Relaxed structures from a DFT study of Al on Si's site near the interface of SiO2 on the polar faces of Al0.25Ga0.75N

They can include metastable forms and reference structures, such as a clean host or a free molecule. Learned potentials proposed many of the starting structures, and made any amorphous part.

A periodic cell (Al41Ga118H12N150O146Si65, net moment 1 μB), relaxed in HSE06:
532
Lattice="11.0371 11.4701 0 -11.9201 11.4701 0 0.8757 -0.6175 24.9292" pbc="T T T"
N 1.853 20.309 0.448
N -2.988 7.172 0.501
N 2.297 8.834 0.465
N -6.857 11.058 0.601
N 4.616 11.06 0.606
N -3.449 18.68 0.552
N -2.08 4.155 0.697
N 3.292 5.711 0.735
N 0.16 6.441 0.72
N -6.061 7.929 0.696
N 5.412 7.933 0.722
N -2.529 15.629 0.7
N 2.843 17.188 0.729
N -0.301 17.918 0.711
N 7.777 10.306 0.835
N -5.685 16.361 0.763
N 5.792 16.362 0.757
N -1.17 21.034 0.848
N -1.116 1.129 0.935
N 1.03 3.389 0.861
N -0.723 9.558 0.86
N -3.697 10.313 0.861
N -10.043 11.879 0.873
N 1.437 11.88 0.885
N -1.55 12.597 0.95
N -4.7 13.369 0.885
N 6.777 13.372 0.879
N 0.586 14.861 0.862
N -7.791 14.16 0.967
N 3.686 14.165 0.969
Ga -1.187 7.708 1.243
Ga -7.392 9.295 1.221
Ga 4.086 9.298 1.235
Ga -0.328 4.695 1.349
Ga -3.455 5.405 1.26
Ga 1.919 7.028 1.28
Ga -4.264 8.505 1.315
Ga 7.2 8.515 1.348
Al -10.431 10.061 1.284
Al 1.05 10.061 1.296
Ga -8.179 12.313 1.318
Ga 3.299 12.318 1.327
Ga -0.775 16.167 1.343
Ga -3.9 16.881 1.267
Ga 1.465 18.502 1.263
Ga -1.638 19.187 1.252
Ga -2.473 2.392 1.414
Ga 2.784 3.968 1.436
Al 5.014 6.168 1.394
Al -1.994 10.849 1.448
Al 9.478 10.849 1.437
Ga -5.128 11.55 1.36
Ga 6.349 11.551 1.352
Ga -2.912 13.861 1.414
Ga 2.338 15.444 1.433
Al 4.569 17.641 1.382
Al 0.587 1.649 1.461
Al 0.147 13.123 1.47
Ga -6.015 14.637 1.512
Ga 5.462 14.639 1.509
N -3.448 5.449 3.247
N -1.208 7.718 3.221
N -7.377 9.226 3.223
N 4.101 9.228 3.235
N 1.1 9.982 3.212
N -1.65 19.194 3.227
N 0.656 21.452 3.202
N 0.622 1.643 3.324
N -0.313 4.69 3.293
N 5.001 6.218 3.292
N 1.969 7.013 3.265
N -4.323 8.481 3.262
N 7.15 8.49 3.284
N -2.037 10.792 3.32
N 9.436 10.794 3.309
N -5.149 11.557 3.309
N 6.33 11.558 3.303
N -8.197 12.324 3.29
N 3.282 12.326 3.298
N 0.184 13.115 3.332
N -0.755 16.163 3.29
N -3.89 16.922 3.254
N 4.56 17.688 3.282
N 1.524 18.484 3.254
N 2.803 3.998 3.369
N -2.949 13.876 3.357
N 8.528 13.876 3.355
N -6.014 14.675 3.422
N 5.464 14.676 3.42
N 2.362 15.47 3.366
Ga 1.026 3.436 3.947
Ga -2.091 4.21 3.928
Al 3.257 5.749 3.917
Ga 0.162 6.481 3.88
Ga -2.969 7.221 3.896
Al -6.06 7.987 3.866
Al 5.414 7.988 3.879
Al 2.38 8.758 3.892
Ga -0.699 9.498 3.866
Ga -3.823 10.271 3.916
Ga 7.655 10.278 3.925
Ga -6.909 11.018 3.917
Ga 4.571 11.021 3.923
Ga -9.973 11.797 3.874
Ga 1.506 11.798 3.882
Ga -1.599 12.594 3.929
Ga 9.878 12.593 3.926
Ga -7.802 14.124 3.948
Ga 3.676 14.128 3.949
Ga 0.584 14.91 3.947
Ga -2.532 15.681 3.927
Al -5.604 16.446 3.928
Al 5.874 16.447 3.923
Al 2.815 17.222 3.908
Ga -0.281 17.953 3.876
Ga -3.412 18.693 3.901
Al 1.938 20.228 3.88
Ga -1.142 20.973 3.862
Ga -4.713 13.342 3.971
Ga 6.764 13.343 3.969
N 3.229 5.757 5.818
N -2.958 7.245 5.848
N -6.065 8.025 5.776
N 5.41 8.026 5.787
N 2.401 8.739 5.818
N -0.705 9.511 5.814
N -9.984 11.811 5.82
N 1.495 11.809 5.828
N -5.598 16.444 5.822
N 5.881 16.444 5.818
N 2.789 17.227 5.811
N -0.257 17.923 5.849
N 1.96 20.209 5.808
N -1.149 20.985 5.809
N 0.992 3.445 5.877
N -2.04 4.215 5.873
N 0.185 6.452 5.853
N -3.859 10.307 5.872
N 7.619 10.311 5.877
N -6.883 11.008 5.882
N 4.596 11.008 5.888
N -1.603 12.583 5.863
N 9.874 12.583 5.86
N -4.731 13.309 5.904
N 6.747 13.31 5.904
N -7.809 14.12 5.886
N 3.67 14.121 5.888
N 0.552 14.916 5.878
N -2.481 15.686 5.873
N -3.401 18.718 5.851
Al 1.925 6.983 6.426
Al -7.337 9.254 6.443
Ga -2.051 10.782 6.439
Ga 9.428 10.783 6.442
Al -0.739 16.168 6.449
Al 1.484 18.452 6.416
Ga 0.612 21.503 6.446
Ga 0.613 1.623 6.463
Ga 2.778 3.959 6.453
Al -0.298 4.697 6.451
Ga -3.402 5.464 6.514
Ga 5.008 6.248 6.504
Ga -1.178 7.741 6.456
Ga -4.306 8.506 6.492
Ga 7.171 8.508 6.496
Al 4.139 9.255 6.453
Ga 1.054 10.031 6.455
Al -5.157 11.557 6.477
Al 6.321 11.559 6.484
Ga -8.222 12.311 6.471
Ga 3.257 12.313 6.476
Ga 0.172 13.095 6.465
Ga -2.94 13.869 6.453
Ga 8.537 13.868 6.452
Ga -6.026 14.657 6.485
Ga 5.453 14.658 6.487
Ga 2.337 15.431 6.453
Ga -3.843 16.934 6.515
Ga 4.567 17.718 6.497
Ga -1.62 19.214 6.45
N -0.296 4.669 8.335
N 1.929 6.965 8.33
N -0.738 16.139 8.332
N 1.489 18.431 8.319
N 0.647 1.579 8.405
N 2.81 3.92 8.387
N -1.205 7.766 8.402
N -7.299 9.23 8.356
N 4.175 9.231 8.367
N 1.063 10.092 8.424
N -2.045 10.769 8.374
N 9.433 10.77 8.375
N -5.16 11.578 8.371
N 6.317 11.579 8.377
N -8.247 12.356 8.425
N 3.231 12.357 8.43
N 0.205 13.052 8.408
N -2.944 13.856 8.371
N 8.534 13.855 8.371
N -6.056 14.698 8.438
N 5.423 14.697 8.441
N 2.37 15.39 8.388
N -1.647 19.239 8.395
N 0.622 21.564 8.412
N -3.445 5.442 8.466
N 5.059 6.246 8.497
N -4.344 8.479 8.455
N 7.131 8.482 8.458
N -3.885 16.913 8.465
N 4.619 17.715 8.491
Ga 0.117 6.462 8.938
Ga 2.383 8.761 8.92
Al -7.803 14.147 8.934
Al 3.675 14.147 8.938
Ga -0.326 17.935 8.926
Ga 1.942 20.23 8.898
Ga 1.033 3.392 9.025
Ga -2.064 4.165 9.011
Ga 3.275 5.684 9.028
Ga -3.824 10.282 8.99
Ga 7.655 10.283 8.994
Ga -6.916 11.041 9.011
Ga 4.562 11.041 9.021
Al -9.965 11.843 9.023
Al 1.512 11.845 9.026
Ga -1.613 12.572 8.961
Ga 9.866 12.572 8.962
Ga -4.713 13.379 9.014
Ga 6.766 13.379 9.018
Ga 0.591 14.864 9.027
Ga -2.505 15.636 9.012
Ga 2.837 17.155 9.025
Ga -2.968 7.236 9.1
Al -6.054 8.006 9.142
Ga -0.715 9.534 9.055
Al -5.599 16.42 9.131
Al 5.879 16.42 9.133
Ga -3.409 18.709 9.095
Ga -1.154 21.005 9.052
Al 5.422 8.008 9.151
N -7.832 14.192 10.771
N 3.646 14.191 10.777
N -0.287 17.962 10.847
N 1.917 20.161 10.837
N -2.044 4.103 10.921
N 0.156 6.486 10.862
N 2.356 8.696 10.869
N -3.786 10.29 10.905
N 7.692 10.29 10.909
N -1.619 12.586 10.862
N 9.861 12.585 10.863
N -2.483 15.575 10.923
N 0.995 3.309 10.967
N 3.202 5.723 11.009
N -2.945 7.235 11.04
N -6.942 11.021 10.995
N 4.534 11.022 11.003
N -9.929 11.858 10.975
N 1.546 11.861 10.978
N -4.663 13.383 10.962
N 6.816 13.381 10.967
N 0.553 14.784 10.971
N 2.763 17.196 11.011
N -3.385 18.711 11.032
N -1.107 21.045 11.047
N -6.13 8.075 11.128
N 5.345 8.077 11.139
N -0.672 9.574 11.052
N -5.601 16.397 11.089
N 5.875 16.397 11.095
Al 1.875 6.954 11.179
Al 1.433 18.425 11.16
Al 0.55 1.542 11.534
Ga -0.28 4.667 11.513
Ga -10.324 10.049 11.478
Ga 1.144 10.056 11.482
Ga -2.053 10.835 11.529
Ga 9.428 10.832 11.527
Ga -5.126 11.581 11.507
Ga 6.352 11.58 11.513
Ga -8.116 12.461 11.472
Ga 3.359 12.459 11.474
Al 0.105 13.018 11.536
Al -2.897 13.837 11.537
Al 8.584 13.837 11.54
Ga -0.72 16.148 11.511
Ga 2.749 3.889 11.642
Al -7.525 9.331 11.647
Ga -6.097 14.549 11.571
Ga 5.382 14.547 11.576
Ga 2.308 15.362 11.644
Ga -3.315 5.401 11.664
Ga -1.152 7.733 11.732
Ga -4.258 8.54 11.671
Ga 7.22 8.539 11.673
Al 3.952 9.339 11.681
Ga -3.755 16.878 11.655
Ga -1.592 19.205 11.724
Ga 4.976 6.213 11.783
Ga 4.536 17.688 11.791
O -6.832 13.462 13.027
O 4.658 13.465 13.036
O -8.663 9.68 13.103
O 2.837 9.721 13.149
O 0.251 0.959 13.152
H 2.799 3.771 13.166
O -0.193 12.433 13.152
O -2.603 13.599 13.227
O 8.883 13.602 13.23
H 2.366 15.247 13.168
O -0.517 16.643 13.239
H -1.38 19.33 13.242
O -0.093 5.113 13.254
H -0.937 7.847 13.25
O -4.971 11.389 13.275
O 6.495 11.372 13.281
O -2.776 5.236 13.379
O -3.93 8.917 13.435
O 7.55 8.91 13.439
O -3.2 16.759 13.366
O 4.977 6.014 13.602
O 4.554 17.539 13.619
O -2.373 11.042 13.687
O 9.102 11.039 13.674
Si 9.872 12.549 13.925
Si -1.608 12.557 13.93
Si -3.953 10.41 14.015
Si 7.526 10.403 14.016
Si -1.388 5.202 14.19
Si -1.814 16.719 14.178
Si -6.69 13.734 14.638
O 3.268 7.641 14.653
Si 3.086 9.232 14.717
Si -8.395 9.266 14.684
Si 4.793 13.709 14.65
O 2.868 19.152 14.745
O 5.983 14.829 14.817
O -5.52 14.878 14.771
Si 4.154 6.313 14.951
O -7.016 10.017 14.976
Si 3.743 17.808 14.983
O 4.489 9.921 15.06
O -1.302 3.967 15.228
O 3.025 5.178 15.248
O -1.366 6.51 15.181
O -8.166 14.146 15.16
O 3.326 14.158 15.166
O -1.729 15.451 15.168
O 2.607 16.67 15.237
O -1.794 17.999 15.201
O -0.838 1.425 15.466
O -4.487 10.493 15.548
O 5.171 12.429 15.543
O -6.264 12.48 15.548
O -1.269 12.921 15.465
O 7.013 10.497 15.556
O 1.174 3.189 15.677
O -9.585 9.608 15.728
O 0.746 14.689 15.654
Si 2.705 3.704 15.83
O 1.931 9.523 15.82
Si 2.277 15.196 15.815
O -3.677 5.511 15.936
Si -6.031 10.923 15.869
Si 5.463 10.888 15.901
O -4.126 17.021 15.902
Si -0.39 2.909 16.004
Si -0.821 14.417 15.974
Si -4.769 15.513 16.07
Si 6.726 15.469 16.114
O -6.362 6.511 16.339
O 5.089 6.541 16.29
Si -2.493 6.608 16.315
Si -2.938 18.097 16.322
O -2.804 8.204 16.555
O 8.692 8.231 16.557
O -0.52 9.605 16.652
O -3.752 14.437 16.718
O -0.967 21.144 16.678
O 7.729 14.396 16.791
O -5.968 15.707 17.147
Si 0.592 20.921 17.099
Si 1.012 9.363 17.16
O 5.531 15.673 17.193
O 2.961 3.75 17.405
Si -1.963 9.341 17.365
Si 9.519 9.352 17.391
O -6.475 10.601 17.379
O 5.077 10.604 17.431
O 2.527 15.251 17.39
O -1.259 14.551 17.536
O -0.817 2.988 17.576
Si 5.613 5.743 17.633
O -2.825 10.69 17.64
O 8.63 10.672 17.727
Si 5.204 17.18 17.678
O -1.96 6.119 17.764
O -2.44 17.605 17.777
O 0.769 19.466 17.843
O 1.121 7.916 17.93
Si -2.808 14.419 18.047
Si -2.357 2.892 18.115
O -9.931 10.596 18.146
O 1.473 10.515 18.226
O -4.507 6.216 18.513
O 6.926 6.257 18.463
Si 3.152 4.61 18.736
O 4.386 5.653 18.668
Si 2.721 16.066 18.744
O 3.989 17.073 18.728
O -2.91 13.029 18.84
Si -2.996 5.718 18.943
O -1.551 8.875 18.864
Si -6.447 11.068 18.921
O 8.518 12.994 18.944
O -1.954 20.326 18.877
O 1.843 5.522 18.991
Si 5.029 11.004 18.99
Si -3.361 11.499 18.96
O -3.349 15.585 19.038
O 1.441 17.053 18.96
Si -3.502 17.209 18.95
O -2.837 4.107 19.092
Si 8.106 11.445 19.073
O -7.334 12.415 19.108
O -4.93 11.464 19.201
O 4.131 12.35 19.166
Si 1.107 18.616 19.194
Si 1.415 7.05 19.294
O 6.545 11.359 19.363
Si -10.133 11.143 19.669
Si 1.292 11.071 19.75
O 3.479 3.468 19.818
O 4.501 9.702 19.821
O -6.925 9.802 19.828
O 2.966 14.886 19.804
O 2.194 1.211 19.916
O 1.709 12.62 19.942
O 2.35 19.322 19.922
O 2.644 7.789 20.036
O 11.272 10.946 20.027
Si 3.181 13.31 20.085
Si -8.251 13.362 20.066
Si -1.472 9.812 20.192
Si 10.129 9.835 20.156
O -0.232 10.834 20.185
O -0.178 18.497 20.224
O -2.528 6.451 20.298
O 0.135 6.878 20.296
O -2.754 10.769 20.272
O -3.077 17.879 20.323
O 8.788 10.694 20.356
Si -8.123 9.15 20.701
Si 3.309 9.084 20.734
O -9.294 10.264 20.731
O 2.192 10.247 20.803
Si -1.262 7.104 21.071
Al -1.687 18.446 21.13
O -1.408 8.695 21.336
O -1.426 20.206 21.319
O -7.541 13.372 21.509
O 3.899 13.374 21.525
O -6.12 11.22 22.12
O 5.336 11.221 22.123
O -7.833 8.681 22.232
O 3.661 8.65 22.266
O -1.369 6.455 22.583
Si -6.665 12.632 22.618
Si 4.802 12.64 22.619
O -1.734 17.847 22.765
O 5.366 4.199 23.242
O -5.329 8.634 23.175
O 6.18 8.634 23.206
O 4.907 15.676 23.243
O 1.14 18.77 23.242
O 0.007 4.283 23.306
O 1.569 7.312 23.266
O -0.392 15.652 23.311
O -1.275 1.93 23.388
O -2.696 4.116 23.405
O 2.77 4.71 23.358
O -4.081 6.253 23.409
O -5.485 13.407 23.412
O -1.735 13.352 23.422
O 5.996 13.423 23.388
O -3.141 15.523 23.389
O 2.304 16.192 23.36
O 1.547 0.877 23.52
O 8.797 8.347 23.479
Ga -5.446 10.371 23.547
O 1.108 12.337 23.523
O -4.489 17.737 23.464
Si 2.265 19.851 23.544
O 4.699 6.611 23.569
O -2.747 8.321 23.582
Si 2.712 8.377 23.571
Ga 6.012 10.371 23.551
O 10.326 10.368 23.61
O -3.703 10.897 23.594
O 7.754 10.91 23.592
O 4.234 18.09 23.553
Ga 1.205 5.571 23.695
Si -2.522 6.736 23.689
O -9.465 9.865 23.669
O 2.028 9.864 23.689
O -1.13 10.327 23.657
O -7.799 12.13 23.741
Ga -4.895 15.183 23.741
Ga 6.573 15.202 23.736
Ga 0.715 17.037 23.682
Si -2.932 18.232 23.739
Si -1.268 3.471 23.811
O 3.685 12.139 23.76
Si -1.711 14.904 23.809
Ga -0.201 0.603 23.886
Si 4.219 5.079 23.863
Si -5.328 7.234 23.85
Si 6.168 7.231 23.876
Ga -0.634 12.044 23.898
Si 3.755 16.557 23.856
Si -2.607 9.843 24.023
Si 8.861 9.855 23.996
Si -9.203 11.413 24.045
Si 2.282 11.414 24.057
H 1.935 2.754 24.767
H 0.096 9.042 24.771
H -3.859 12.725 24.79
H 7.614 12.728 24.785
H 1.483 14.228 24.767
H -0.345 20.504 24.757
H -6.814 13.582 24.884
H 4.655 13.584 24.886
